We ran r2SCAN+U on rhombohedral WSb₃P₆O₂₄ (R3) and found that its mean atomic volume is 14.2 Å3/atom. We ran r2SCAN+U on triclinic VPO₄F (P1̄) and found that its slope of Eg versus pressure is 0.2 meV/GPa, its computed dE_g/d ln V is -0.01 eV, its computed aV (lowest direct gap) is 0.14 eV, its slope of ln(magnetic moment) vs. ln(volume) is 0.20 and its bulk modulus (K) is 66.0 GPa.